Relaxed structures from a DFT study of the aqueous oxidation of the Ge-Ge bond of Ge(OGeH3)(GeH3)2-GeH3 (a cluster model of germanium under its native oxide) by HO2⁻; 3 further explicit waters, multistep oxidation

They can include metastable forms and fragments. Learned potentials proposed many of the starting structures.

The reactants' complex (5 Ge, 19 H and 6 O atoms, charge -1, singlet), relaxed in B3LYP-D4 in a continuum of water:
30
pbc="F F F"
Ge -2.513 -0.186 -0.692
O -0.728 -0.313 -0.355
Ge 0.076 -1.533 0.777
Ge -0.67 -3.771 0.117
Ge -0.639 -0.922 3.035
Ge 2.467 -1.207 0.402
O 0.585 2.887 -0.746
O 0.166 2.213 0.488
O 3.18 3.068 -0.417
O 0.836 0.768 -2.388
O -1.713 3.629 -1.755
H -3.149 0.595 0.47
H -2.604 0.572 -2.024
H -3.067 -1.617 -0.791
H 0.321 -4.815 0.671
H -2.074 -4.091 0.668
H -0.704 -3.888 -1.421
H -0.303 0.556 3.324
H -2.162 -1.119 3.189
H 0.077 -1.806 4.076
H 2.883 0.245 0.707
H 3.244 -2.148 1.348
H 2.85 -1.546 -1.051
H -0.139 1.329 0.175
H 3.462 2.159 -0.235
H 2.18 3.001 -0.544
H 0.811 1.614 -1.859
H 0.302 0.18 -1.815
H -0.82 3.347 -1.372
H -2.153 2.797 -1.983

The products' complex (5 Ge, 19 H and 6 O atoms, charge -1, singlet), relaxed in B3LYP-D4 in a continuum of water:
30
pbc="F F F"
Ge 2.114 0.338 -2.333
O 0.593 0.102 -1.381
Ge 0.059 1.055 0.106
Ge -0.388 3.329 -0.701
Ge 1.881 0.878 1.75
Ge 0.248 -2.996 1.171
O -1.411 0.251 0.642
O -1.317 -2.361 0.514
O -1.716 0.163 3.264
O -1.101 -1.878 -2.225
O -3.119 0.095 -1.407
H 2.006 1.671 -3.097
H 2.17 -0.866 -3.285
H 3.299 0.358 -1.35
H -1.042 4.186 0.405
H 0.92 4.028 -1.13
H -1.339 3.304 -1.917
H 2.868 2.057 1.601
H 1.32 0.913 3.189
H 2.673 -0.434 1.575
H 0.033 -4.513 1.291
H 0.507 -2.341 2.54
H 1.378 -2.665 0.179
H -1.347 -1.348 0.583
H -0.815 0.221 3.616
H -1.591 0.214 2.265
H -1.256 -2.244 -1.324
H -0.467 -1.147 -2.027
H -2.532 0.214 -0.605
H -2.628 -0.583 -1.909

An intermediate (5 Ge, 19 H and 6 O atoms, charge -1, singlet), relaxed in B3LYP-D4 in a continuum of water:
30
pbc="F F F"
Ge -1.145 2.463 2.345
O 0.084 1.277 1.78
Ge -0.113 0.086 0.243
Ge 1.998 -1.055 0.698
Ge -0.242 1.833 -1.465
Ge -2.147 -1.077 0.934
O -0.161 -1.413 -1.545
O -1.18 -1.087 -2.534
O 2.48 2.509 1.652
O 2.043 -1.136 -3.003
O -0.599 -3.949 -0.906
H -1.802 1.919 3.63
H -0.4 3.782 2.633
H -2.202 2.658 1.238
H 2.076 -2.463 0.077
H 2.18 -1.197 2.227
H 3.196 -0.233 0.167
H 0.672 1.537 -2.673
H -1.675 2.048 -1.999
H 0.215 3.175 -0.846
H -2.995 -0.242 1.92
H -3.049 -1.42 -0.276
H -1.794 -2.411 1.631
H -2.012 -1.238 -2.05
H 1.601 2.041 1.692
H 3.048 1.912 1.143
H 1.217 -1.238 -2.444
H 2.137 -0.179 -3.111
H -0.429 -2.987 -1.135
H -1.002 -3.917 -0.026
